Computed values

Task: estimate the GGA-PBEsol result for Cs2 La1 O6 Ru1 in Fm-3m.
Answer: density of states within about 0.2 eV of the Fermi energy 0.538 states/eV per atom, Hill-averaged shear modulus GH 50.41 GPa, aggregate Young's modulus Y (VRH) 131.6 GPa, C11 197.8 GPa, C12 70.16 GPa and C44 43.03 GPa

Task: estimate the HSE06 hybrid DFT result for Ca2 Ge1 O6 Ti1 in I4/m.
Answer: computed band gap 4.7 eV

Task: estimate the PBEsol+DMFT result for TiB in Pnma (-1.2% biaxial strain in the (010) plane).
Answer: maximum PM-phase persistent d-shell moment 0.070 μ_B, largest instantaneous d-shell magnetic moment 1.577 μ_B and effective mass enhancement 1.143

Q: What does r2SCAN meta-GGA give for CoIr2Ge4 in C2/m?
A: The average Ir-site bond length (9 nearest neighbors) is 2.670 Å.